compound & space group & system & functional & result \\
\hline
Hf2GeN & P63/mmc & ε_biax = -2.4% in the (0001) plane & r2SCAN-L & volume per atom 14.9 Å³/atom \\
Y-Au-Cd compound YAu2Cd & Fm-3m & - & HSE12s & density of states within about 0.2 eV of the Fermi energy 0.462 states/eV per atom; average electron speed at the Fermi level 8.506 10⁵ m/s \\